Computed values

crystal  symmetry  case  functional  remark  result
tsumoite (BiTe)  -  hole-type charge carriers  HSE06 + SOC  -  absolute Seebeck coefficient S(T = 900 K) at doping level N = 1e+18 cm⁻³ -33 μV/K; absolute Seebeck coefficient S(T = 900 K) at doping level N = 1e+19 cm⁻³ -30 μV/K; absolute Seebeck coefficient S(T = 900 K) at doping level N = 1e+20 cm⁻³ 1 μV/K
BaDy2PdO5  P4/mbm  hole-type charge carriers  hybrid DFT (HSE06)  -  absolute Seebeck coefficient S(T = 900 K) at doping level N = 1e+18 cm⁻³ 858 μV/K; absolute Seebeck coefficient S(T = 900 K) at doping level N = 1e+19 cm⁻³ 659 μV/K; absolute Seebeck coefficient S(T = 900 K) at doping level N = 1e+20 cm⁻³ 461 μV/K; absolute Seebeck coefficient S(T = 900 K) at doping level N = 1e+21 cm⁻³ 263 μV/K
CuInZrSe2S  Cmcm  electrons in the conduction band  r2SCAN + SOC  The undoped crystal's own electrons and holes change the coefficient by 10 μV/K or more up to 10¹⁹ per cm³ at 600 K and up to 10¹⁹ at 900 K, and the second set's often at heavier doping and lower temperature too. Those values hang on the gap, and on giving electrons and holes the same relaxation time. r2SCAN usually makes a gap too narrow. HSE06 gives these bands a gap of 0.79 eV  absolute Seebeck coefficient S(T = 900 K) at doping level N = 1e+18 cm⁻³ -17 μV/K
SbN2F5  Immm  hole-type charge carriers  HSE06 + SOC  The holes are so heavy that they may hop rather than move in bands, which the calculation assumes  absolute Seebeck coefficient S(T = 900 K) at doping level N = 1e+18 cm⁻³ 855 μV/K; absolute Seebeck coefficient S(T = 900 K) at doping level N = 1e+19 cm⁻³ 656 μV/K; absolute Seebeck coefficient S(T = 900 K) at doping level N = 1e+20 cm⁻³ 458 μV/K; absolute Seebeck coefficient S(T = 900 K) at doping level N = 1e+21 cm⁻³ 256 μV/K
ZnGeAsP  R3m  electrons in the conduction band  HSE06 + SOC  -  absolute Seebeck coefficient S(T = 900 K) at doping level N = 1e+18 cm⁻³ -65 μV/K; absolute Seebeck coefficient S(T = 900 K) at doping level N = 1e+19 cm⁻³ -102 μV/K; absolute Seebeck coefficient S(T = 900 K) at doping level N = 1e+20 cm⁻³ -159 μV/K
BaZnGe  P63/mmc  hole-type charge carriers  HSE06 + SOC  -  absolute Seebeck coefficient S(T = 900 K) at doping level N = 1e+19 cm⁻³ 0 μV/K; absolute Seebeck coefficient S(T = 900 K) at doping level N = 1e+20 cm⁻³ 4 μV/K
Sn2Sb2Te5  P-3m1  electrons in the conduction band  HSE06 + SOC  -  absolute Seebeck coefficient S(T = 900 K) at doping level N = 1e+19 cm⁻³ 25 μV/K; absolute Seebeck coefficient S(T = 900 K) at doping level N = 1e+20 cm⁻³ -184 μV/K
Ge4As2Te7  R-3m  electrons in the conduction band  r2SCAN + SOC  The undoped crystal's own electrons and holes change the coefficient by 10 μV/K or more up to 10¹⁹ per cm³ at 300 K, up to 10²⁰ at 600 K and up to 10²⁰ at 900 K, and the second set's often at heavier doping and lower temperature too. Those values, of which some even have their sign reversed, hang on the gap, and on giving electrons and holes the same relaxation time. r2SCAN can close a real gap  absolute Seebeck coefficient S(T = 900 K) at doping level N = 1e+18 cm⁻³ 59 μV/K; absolute Seebeck coefficient S(T = 900 K) at doping level N = 1e+19 cm⁻³ 43 μV/K; absolute Seebeck coefficient S(T = 900 K) at doping level N = 1e+21 cm⁻³ -135 μV/K
marcasite FeTe2  -  hole-type charge carriers  HSE06 + SOC  -  absolute Seebeck coefficient S(T = 900 K) at doping level N = 1e+18 cm⁻³ 551 μV/K; absolute Seebeck coefficient S(T = 900 K) at doping level N = 1e+19 cm⁻³ 378 μV/K; absolute Seebeck coefficient S(T = 900 K) at doping level N = 1e+20 cm⁻³ 192 μV/K; absolute Seebeck coefficient S(T = 900 K) at doping level N = 1e+21 cm⁻³ 62 μV/K
tetragonal chalcocite (Cu2S)  -  electrons in the conduction band  HSE06 + SOC  -  absolute Seebeck coefficient S(T = 900 K) at doping level N = 1e+19 cm⁻³ -341 μV/K; absolute Seebeck coefficient S(T = 900 K) at doping level N = 1e+21 cm⁻³ -103 μV/K
Ba2CaC6O6N6  R-3  hole-type charge carriers  HSE06 + SOC  The holes are so heavy that they may hop rather than move in bands, which the calculation assumes  absolute Seebeck coefficient S(T = 900 K) at doping level N = 1e+18 cm⁻³ 835 μV/K; absolute Seebeck coefficient S(T = 900 K) at doping level N = 1e+19 cm⁻³ 637 μV/K; absolute Seebeck coefficient S(T = 900 K) at doping level N = 1e+20 cm⁻³ 438 μV/K; absolute Seebeck coefficient S(T = 900 K) at doping level N = 1e+21 cm⁻³ 238 μV/K
Sr(OH)Cl·4H2O  P-1  hole-type charge carriers  HSE06 + SOC  The holes are so heavy that they may hop rather than move in bands, which the calculation assumes  absolute Seebeck coefficient S(T = 900 K) at doping level N = 1e+18 cm⁻³ 823 μV/K; absolute Seebeck coefficient S(T = 900 K) at doping level N = 1e+19 cm⁻³ 624 μV/K; absolute Seebeck coefficient S(T = 900 K) at doping level N = 1e+20 cm⁻³ 426 μV/K; absolute Seebeck coefficient S(T = 900 K) at doping level N = 1e+21 cm⁻³ 226 μV/K
BaBi2O6  Fddd  hole-type charge carriers  HSE06 + SOC  -  absolute Seebeck coefficient S(T = 900 K) at doping level N = 1e+18 cm⁻³ 827 μV/K; absolute Seebeck coefficient S(T = 900 K) at doping level N = 1e+19 cm⁻³ 628 μV/K; absolute Seebeck coefficient S(T = 900 K) at doping level N = 1e+20 cm⁻³ 431 μV/K; absolute Seebeck coefficient S(T = 900 K) at doping level N = 1e+21 cm⁻³ 244 μV/K
Ba5Sb4  Cmce  electrons in the conduction band  r2SCAN + SOC  The undoped crystal's own electrons and holes change the coefficient by 10 μV/K or more up to 10¹⁹ per cm³ at 600 K and up to 10²⁰ at 900 K, and the second set's often at heavier doping and lower temperature too. Those values, of which some even have their sign reversed, hang on the gap, and on giving electrons and holes the same relaxation time. r2SCAN usually makes a gap too narrow. HSE06 gives these bands a gap of 0.69 eV  absolute Seebeck coefficient S(T = 900 K) at doping level N = 1e+19 cm⁻³ 3 μV/K
GeAs4Te7  P-3m1  electrons in the conduction band  r2SCAN + SOC  The undoped crystal's own electrons and holes change the coefficient by 10 μV/K or more up to 10¹⁸ per cm³ at 300 K, up to 10¹⁹ at 600 K and up to 10²⁰ at 900 K, and the second set's often at heavier doping and lower temperature too. Those values, of which some even have their sign reversed, hang on the gap, and on giving electrons and holes the same relaxation time. r2SCAN usually makes a gap too narrow  absolute Seebeck coefficient S(T = 900 K) at doping level N = 1e+18 cm⁻³ -7 μV/K; absolute Seebeck coefficient S(T = 900 K) at doping level N = 1e+19 cm⁻³ -33 μV/K
Cu2CdO4  I41/amd  holes  HSE06 + SOC  -  absolute Seebeck coefficient S(T = 900 K) at doping level N = 1e+18 cm⁻³ 901 μV/K; absolute Seebeck coefficient S(T = 900 K) at doping level N = 1e+19 cm⁻³ 703 μV/K; absolute Seebeck coefficient S(T = 900 K) at doping level N = 1e+20 cm⁻³ 505 μV/K; absolute Seebeck coefficient S(T = 900 K) at doping level N = 1e+21 cm⁻³ 307 μV/K
CaIrIn4  Pmma  hole-type charge carriers  r2SCAN + SOC  The undoped crystal's own electrons and holes change the coefficient by 10 μV/K or more up to 10²¹ per cm³ at 300 K, up to 10²¹ at 600 K and up to 10²¹ at 900 K, and the second set's often at heavier doping and lower temperature too. Those values hang on the overlap, and on giving electrons and holes the same relaxation time. HSE06 gives these bands no gap  absolute Seebeck coefficient S(T = 900 K) at doping level N = 1e+18 cm⁻³ 5 μV/K; absolute Seebeck coefficient S(T = 900 K) at doping level N = 1e+19 cm⁻³ 5 μV/K; absolute Seebeck coefficient S(T = 900 K) at doping level N = 1e+20 cm⁻³ 4 μV/K; absolute Seebeck coefficient S(T = 900 K) at doping level N = 1e+21 cm⁻³ 2 μV/K
Ba7Pd(BO3)6  R-3  hole-type charge carriers  HSE06 + SOC  The holes are so heavy that they may hop rather than move in bands, which the calculation assumes  absolute Seebeck coefficient S(T = 900 K) at doping level N = 1e+18 cm⁻³ 820 μV/K; absolute Seebeck coefficient S(T = 900 K) at doping level N = 1e+19 cm⁻³ 621 μV/K; absolute Seebeck coefficient S(T = 900 K) at doping level N = 1e+20 cm⁻³ 423 μV/K; absolute Seebeck coefficient S(T = 900 K) at doping level N = 1e+21 cm⁻³ 223 μV/K
Ge3As2Te6  R3m  holes  HSE06 + SOC  -  absolute Seebeck coefficient S(T = 900 K) at doping level N = 1e+21 cm⁻³ 44 μV/K